Computed values

We ran MACE-MPA-0 (machine-learned potential) on RhCa3Sr (P-1) and found that its lowest optical-branch frequency at the BZ center (negative for an imaginary mode) is 29.11 cm⁻¹.

We ran PET-OMat-S (machine-learned potential) on NiPt4Co (P4/mmm) and found that its lowest optical-branch frequency at the BZ center (negative for an imaginary mode) is 60.53 cm⁻¹.

When PtSiS (Pca21) is calculated with PBEsol, the lowest optical-branch frequency at the BZ center (negative for an imaginary mode) is 117.1 cm⁻¹, the average electronic part of the relative permittivity is 15.07 and the directionally averaged long-wavelength refractive index is 3.883.

We ran MACE-MPA-0 (machine-learned potential) on In2AuPd (Fm-3m) and found that its lowest optical-branch frequency at the BZ center (negative for an imaginary mode) is 48.33 cm⁻¹.

We ran PBEsol on Bi2CdBa2 (Cmc21) and found that its lowest optical-branch frequency at the BZ center (negative for an imaginary mode) is 38.84 cm⁻¹.

We ran PET-OMat-S (machine-learned potential) on FeMnB2 (Amm2) and found that its lowest optical-branch frequency at the BZ center (negative for an imaginary mode) is 254.0 cm⁻¹.

We ran PET-OMat-S (machine-learned potential) on Mo2WNb3 (Cm) and found that its lowest optical-branch frequency at the BZ center (negative for an imaginary mode) is 129.0 cm⁻¹.

We ran PET-OMat-S (machine-learned potential) on In2CuAsTe2 (I-4m2) and found that its lowest optical-branch frequency at the BZ center (negative for an imaginary mode) is 40.14 cm⁻¹.

When Au3In3Sb (R-3) is calculated with PBEsol, the lowest optical-branch frequency at the BZ center (negative for an imaginary mode) is 25.16 cm⁻¹.

We ran PBEsol on ZrCaP2 (R3m) and found that its lowest optical-branch frequency at the BZ center (negative for an imaginary mode) is 137.2 cm⁻¹.

We ran PBEsol on Cd5S3Te2 (Imm2) and found that its lowest optical-branch frequency at the BZ center (negative for an imaginary mode) is 29.49 cm⁻¹.

When Cu2IrMg4 (R-3m) is calculated with MACE-MPA-0 (machine-learned potential), the lowest optical-branch frequency at the BZ center (negative for an imaginary mode) is 85.90 cm⁻¹.

When Y2PdAs2 (P63mc) is calculated with PBEsol, the lowest optical-branch frequency at the BZ center (negative for an imaginary mode) is 61.99 cm⁻¹.

We ran PET-OMat-S (machine-learned potential) on Cu4NiPd (P4/mmm) and found that its lowest optical-branch frequency at the BZ center (negative for an imaginary mode) is 90.80 cm⁻¹.

When Pd3HfSc2Ge3 (Amm2) is calculated with PET-OMat-S (machine-learned potential), the lowest optical-branch frequency at the BZ center (negative for an imaginary mode) is 70.17 cm⁻¹.

When Al2Fe3Ti (P4/mmm) is calculated with PBEsol, the lowest optical-branch frequency at the BZ center (negative for an imaginary mode) is 153.7 cm⁻¹.